Calculated properties

With PBE+D3(BJ), we obtain for WMoS4 in P21/m a mean bond length between the S site and its 3 nearest neighbours of 2.431 Å.
With r2SCAN+D3(BJ), we obtain for WMo2VS8 in Pm a mean bond length between the S site and its 3 nearest neighbours of 2.409 Å.
With DFT-r2SCAN, we obtain for TaNb3S8 in P2/m a mean bond length between the S site and its 3 nearest neighbours of 2.457 Å.
Calculations on ZrGe2SiS8 in C2/m with DFT (LDA) yield a mean bond length between the S site and its 3 nearest neighbours of 2.409 Å.
Calculations on TaNbW2S8 in Pm with DFT-r2SCAN yield a mean bond length between the S site and its 3 nearest neighbours of 2.422 Å.
With DFT (LDA), we obtain for AgS in C2/c a mean bond length between the S site and its 3 nearest neighbours of 2.435 Å.